First-principles data

Hf3AlB8 [P6/mmm]; PET-OMAD-S (machine-learned potential); elastic constant C44: 169.6 GPa; highest zone-centre vibration of the computed cell: 851.9 cm⁻¹; energy of mixing from HfB2 and AlB2 in the P6/mmm structure: 25.13 meV/atom; Poisson's ratio (Hill average): 0.190; longitudinal speed of sound in a polycrystal: 7.009 km/s; transverse speed of sound in a polycrystal: 4.338 km/s
Mo2RhAl5 [P4/mmm]; PET-OMat-S (machine-learned potential); elastic constant C44: 70.98 GPa; Poisson's ratio (Hill average): 0.312; longitudinal speed of sound in a polycrystal: 6.403 km/s; transverse speed of sound in a polycrystal: 3.348 km/s; elastic Debye temperature: 451.0 K
LuNi2Ga2 [I4/mmm]; PET-OMat-S (machine-learned potential); elastic constant C44: 46.79 GPa; Poisson's ratio (Hill average): 0.388
β-CoGa; DFT (PBEsol); elastic constant C44: 123.0 GPa; Drude plasma energy (mean over directions): 4.241 eV; resistivity times mean free path, ρλ (mean over directions): 13.81 10⁻¹⁶ Ω m²; Poisson's ratio (Hill average): 0.335; longitudinal speed of sound in a polycrystal: 5.683 km/s; transverse speed of sound in a polycrystal: 2.833 km/s